{"formula": "hexagonal AlTaZrC", "sg": "P63mc, #186", "case": "(10-10) slab, 13.7-Å-thick slab", "xc": "PBEsol", "specific surface energy [J/m^2]": 2.86}
{"formula": "Mg4STe3", "sg": "Pmn21", "case": "Au substituting for Mg (site 3 of 3), 1 in 16", "xc": "HSE06", "calculated largest Eg near the Fermi energy [eV]": 2.108, "calculated energy gap between occupied and unoccupied states [eV]": 0.759, "total spin moment per cell [μB]": 1, "maximum local spin moment [μB]": 0.250}
{"formula": "beta-WSi2", "case": "Na_Si, 1 out of 18", "xc": "r2SCAN", "calculated energy gap between occupied and unoccupied states [eV]": 0.000}
{"formula": "K3ScTa2O9", "sg": "P-3m1", "case": "neutral O vacancy (next to 1 Sc and 1 Ta), 30-atom cell", "xc": "PBEsol", "electronic density of states near the Fermi level (within about 0.4 eV) [states/eV per atom]": 0.379}